First-principles data

Ruddlesden–Popper Cs<sub>2</sub>SnI<sub>2</sub>Cl<sub>2</sub> | r²SCAN+rVV10, calibrated | δ<sub>IS</sub>(¹¹⁹Sn): 4.15 mm/s
ilmenite-type TiSnO<sub>3</sub> (No. 148), element: Sn | r²SCAN, calibrated | δ<sub>IS</sub>(¹¹⁹Sn): 2.88 mm/s
BaSnF4 (P4/nmm) | r²SCAN+rVV10, calibrated | δ<sub>IS</sub>(¹¹⁹Sn): 3.23 mm/s
LiBeSnF5 (C2/m) | r²SCAN+rVV10, calibrated | δ<sub>IS</sub>(¹¹⁹Sn): 1.82 mm/s